NaTa₀.₂₅Sb₀.₇₅O₃/PbTiO₃ interface, coherently strained to (001)-oriented SrTiO₃; a dielectric-dependent hybrid + SOC (remark: this method failed a lab check: barrier for electrons); CBO (PbTiO₃ − NaTa₀.₂₅Sb₀.₇₅O₃) -0.0343 eV